DFT results

## Zn₃Al₂SnO₈ (space group Cm, #8), lattice parameters set to Cd₃Al₂SnO₈ values
r²SCAN+D3(BJ) results
remark: doubtful
direction-averaged hole mass mh (harmonic mean): 2.522 m0

## zinc-blende InP (space group F4̄3m, #216)
WC results
direction-averaged hole mass mh (harmonic mean): 0.106 m0
measured: hole mass = 0.56 m_e (300 K)

## CdZnS₂ (space group P3m1, #156)
LDA results
direction-averaged hole mass mh (harmonic mean): 0.435 m0

## Ag2VNbO6 (space group Fm-3m)
PBEsol results
direction-averaged hole mass mh (harmonic mean): 1.558 m0

## AgNbCl₆, 2D sheet, lattice parameters set to NaNbCl₆ values
PBEsol results
direction-averaged hole mass mh (harmonic mean): 1.823 m0

## SrPbTiSnO₆ (space group Pmmm, #47), external pressure of 2.5 GPa
GLLB-SC results
direction-averaged hole mass mh (harmonic mean): 0.718 m0

## In₄Se₃S (space group P3m1, #156)
PBE+D3(BJ) results
direction-averaged hole mass mh (harmonic mean): 0.159 m0
VRH shear modulus G: 15.11 GPa
aggregate Young's modulus Y (VRH): 38.57 GPa
second-order elastic constant C11: 66.39 GPa
second-order elastic constant C12: 22.20 GPa

## Mg₃Zn₃Al₄N₈ (space group C2, #5)
PBEsol results
remark: doubtful
direction-averaged hole mass mh (harmonic mean): 1.153 m0

## In₂Ga₂Se₃Te (space group P3m1, #156)
r²SCAN+rVV10 results
direction-averaged hole mass mh (harmonic mean): 0.578 m0

## Li₂AgCl₃ (space group Immm, #71), (100) biaxial strain, ε = +1.6%
r²SCAN+D3(BJ) results
remark: doubtful
direction-averaged hole mass mh (harmonic mean): 1.332 m0

## 4H-SnS₂
PBE results
remark: doubtful
direction-averaged hole mass mh (harmonic mean): 0.563 m0

## PbGeO₂ (space group Cm, #8), external pressure of 2 GPa
rev-vdW-DF2 results
direction-averaged hole mass mh (harmonic mean): 2.683 m0